Formula, Space group, Case, Functional, Remark, Result
HfZrTiN3, #156, "bismuth replacing titanium, 1 in 4", rev-vdW-DF2, doubtful: it includes the strain energy of another functional's geometry, energy of substitution 7.95 eV
LaRh2B2C, I4/mmm, "(100) surface, 5.8 Å film", PBEsol, -, electronic density of states near the Fermi level (within about 0.2 eV) 0.404 states/eV per atom